First-principles data

## Zr4TiC5 (space group C2/m, #12)
r²SCAN results
heat of formation: -0.95 eV per atom

## Nb2O5 (space group Pnma, #62), compare: structure
PBEsol against the same structure relaxed again results
PBEsol energy above the lower-energy polymorph reported for this attempt: 32 meV/atom

## Sc2TiO5 (space group Pnma, #62), (101)-oriented surface
r²SCAN results
ionization potential (IP): 6.49 eV

## Fe6Co5Si (space group Imm2, #44), isolated Cu solute atom
r²SCAN results
solution energy of Cu relative to its pure element: 0.61 eV
ΔH_sol(Cu) at saturation: 0.61 eV
misfit volume of Cu: 1.1 Å^3
heat of solution at saturation minus that from the element: 0.00 eV

## orthorhombic PtGe, (011)-oriented surface
r²SCAN results
energy of hydrogen adsorption with the regularized-restored SCAN (r²SCAN) functional: -0.23 eV
energy of sulfur adsorption with the regularized-restored SCAN (r²SCAN) functional: -0.28 eV
E_ads(H) − E_ads(S) (r2SCAN): 0.05 eV

## Co3Ni2BeGe3 (space group P6_3/mmc, #194), (0001)-oriented surface
r²SCAN results
E_vac − EF: 4.56 eV

## Cs12As4Se11 (space group P1)
HSE06+D3 results
heat of formation: -1.03 eV per atom

## Tb7As3Se6 (space group P-31m, #162)
r2SCAN+rVV10 results
remark: 4f moments left out
net magnetization: 0.00 μB per atom